Calculated properties

crystal	symmetry	system	functional	remark	result
S–Cd pair (neutral atoms, isolated)	-	head-on approach along the lowest potential curve found, at the stated c.m. energy	scalar-relativistic ωB97M-V	not checked against measurements	distance of closest approach at 1000 eV 0.562 Å; distance of closest approach at 3000 eV 0.382 Å
Cu	Fm-3m	foreign Al atom on the (100) crystal face, Al adatom at the step of unreconstructed vicinal (9 -1 1), 11.4 Å wide terraces, one Al every 7.6 Å along the [011] step direction	GGA-PBEsol	converged only to about 0.04 eV	ΔΦ relative to the clean surface -0.13 eV
180° domain wall on the (21-30) plane in wurtzite InN	-	at +2% biaxial strain transverse to the polar axis, IDB* domain wall, kink-to-kink distance 2½ cells, step carried by the kinks already present	GGA-PBEsol	not checked against measurements; one structure has almost no gap	wall energy 205.6 mJ/m²; domain-wall migration barrier per unit area 104.2 mJ/m²
amorphous SiO2 on an amorphous InGaZnO4 substrate (structural model 2)	-	O vacancy with added NH (charge 0; 6.3 Å into the amorphous SiO2 from the interface; nearest its centre are H at 0.5 Å, N at 0.5 Å and Si at 1.9 Å) in a stack	PBEsol on HSE06 geometries	atoms' shifts narrowly missed their lab check; one small model of the interface	defect-induced O 1s BE shift in the initial-state approximation (one atom, 3.1 Å from the defect center) -0.01 eV; defect-induced Si 2p BE shift in the initial-state approximation (one atom, 3.1 Å from the defect center) -0.01 eV; defect-induced O 1s BE shift in the initial-state approximation (one atom, 3.2 Å from the defect center) 0.00 eV; defect-induced Si 2p BE shift in the initial-state approximation (one atom, 3.2 Å from the defect center) -0.01 eV; change in O 1s binding energy on introducing the defect (initial-state model, 2-atom average at 3.3 Å from the defect centre) -0.02 eV; defect-induced Si 2p BE shift in the initial-state approximation (one atom, 3.5 Å from the defect center) -0.06 eV